With PBEsol ΔSCF on r2SCAN+rVV10 geometries, we obtain for a C atom (bonded to 3 H and C; one of 2 alike) of intact adsorbed AlMe2(OiPr) on hydroxylated α-cristobalite SiO2(101) (single silanols, 4.9 OH/nm²) (adsorbed at an areal density of 0.61/nm²) (remark: its lab check passed, but had no case like this) a C 1s binding energy (referenced to the vacuum level of the adsorbate-free surface, calibrated to one measured line) of 290.04 eV.